Simulation summary

The (10-10) surface of Ba3Sr3Sb2N2 [P63/mmc] was studied in r2SCAN+rVV10 (remark: may be polar), where its surface energy γ equals 0.8 J/m2.
Within r2SCAN+rVV10, a (20-1) slab of AgCd<sub>2</sub>InSe<sub>4</sub> (silver cadmium indium selenide) [No. 8] is found to have a surface energy γ of 0.5 J/m2.
Within r2SCAN+rVV10, a (201) slab of intermetallic Th<sub>2</sub>Rh<sub>2</sub>Hg [No. 127] is found to have a surface energy γ of 1.4 J/m2.
Within DFT-PBEsol, the (331) surface of Li2PdIn [F-43m] is found to have a surface energy γ of 0.9 J/m2.
The (310) surface of MgZn4S5 [I-4] was studied in DFT-r2SCAN, where its surface energy γ equals 0.7 J/m2.
Within r2SCAN+rVV10, a (100) slab of Be<sub>2</sub>Ge<sub>2</sub>As<sub>3</sub>P [No. 5] is found to have a surface energy γ of 1.2 J/m2.
Within DFT-PBEsol, a (021) slab of InGaTe<sub>3</sub> (indium gallium telluride) [No. 9] is found to have a surface energy γ of 0.4 J/m2.
A (101) slab of cristobalite-like germanium diselenide [No. 122] was studied in r2SCAN+rVV10, where its surface energy γ equals 0.6 J/m2.
The (10-11) surface of TiP-type ZrAs [P63/mmc] was studied in DFT-r2SCAN, where its surface energy γ equals 1.4 J/m2.
Within DFT-r2SCAN, a (211) slab of SnCd<sub>2</sub>GeP<sub>4</sub> [No. 82] is found to have a surface energy γ of 0.8 J/m2.
Within DFT-r2SCAN, a (150) slab of intermetallic LiMg<sub>2</sub>Ag<sub>2</sub> [No. 63] is found to have a surface energy γ of 0.9 J/m2.
A (102) slab of intermetallic Li<sub>4</sub>SrPt [No. 51] was studied in DFT-r2SCAN, where its surface energy γ equals 0.5 J/m2.
Within DFT-r2SCAN, a (100) slab of AlGaCu<sub>2</sub>Se<sub>2</sub>S<sub>2</sub> [No. 5] is found to have a surface energy γ of 0.8 J/m2.
Within DFT-r2SCAN, a (20-1) slab of Ga<sub>2</sub>Cu<sub>2</sub>Te<sub>3</sub>Se [No. 5] is found to have a surface energy γ of 0.4 J/m2.
Within r2SCAN+rVV10, a (111) slab of fluorite-type strontium chloride [No. 225] is found to have a surface energy γ of 0.3 J/m2.
A (010) slab of intermetallic PtSn<sub>4</sub> [No. 68] was studied in DFT-r2SCAN, where its surface energy γ equals 0.4 J/m2.